crystal; symmetry; case; method; volume [Å³/atom]
Sc4SnN2Se; P-6m2; -; GGA-PBEsol; 15.8
InAlN2; Pmc21; -0.8% biaxial strain in the (010) plane; r2SCAN-L; 12.7